Computed values

With DFT (PBEsol), we obtain for hexagonal AuAgCs2Se2 in P-6m2 a lowest optical phonon at the zone centre (negative if imaginary) of 34.77 cm⁻¹. Calculations on triclinic AgScLu2O6 in P-1 with r2SCAN meta-GGA yield a formation energy of -2.96 eV per atom. With PBEsol+SOC, we obtain for tetragonal Ni2UP2 in I4/mmm a density of states within about 0.2 eV of the Fermi level of 1.346 states/eV per atom, a largest spin moment on one atom of 1.174 μB and a largest orbital moment on one atom, in size of 1.367 μB. With DFT (PBEsol), we obtain for Cs2KTiF6 in Fm-3m (-2.25% biaxial strain in the (111) plane) a spin polarisation near the Fermi level of 100 %, a largest spin moment on one atom of 0.797 μB and a mean in-plane stress, positive in tension of -1.163 GPa. With DFT-LDA, we obtain for 4H(a)-TaSe2 (+5.4% shear strain between [1-100] and [0001]) a density of states within about 0.4 eV of the Fermi level of 0.691 states/eV per atom. Calculations on YNi2B2 in Fddd with PBEsol+DMFT yield a largest lasting moment of a d shell in the paramagnet of 0.045 μB, a largest instantaneous moment of a d shell of 1.067 μB and a mass enhancement of the quasiparticles of 1.096. Calculations on orthorhombic SnZnBa2 in Imm2 with DFT (PBEsol) yield a formation energy of -0.42 eV per atom. With vdW-DF2, we obtain for cubic NiV4InSe8 in F-43m (remark: doubtful) a volume of 23.3 Å³ per atom.